Simulation summary

Within HSE06, a rhodium interstitial (Rh_i) in beta-silicon nitride (q = -2, S = 1/2, approximately C_3h symmetry) (remark: this charge is never the stable one) is found to have a total spin population on the N atoms of 0.49 electrons, a total spin population on the Rh atoms of 0.26 electrons and a total spin population on the Si atoms of 0.25 electrons.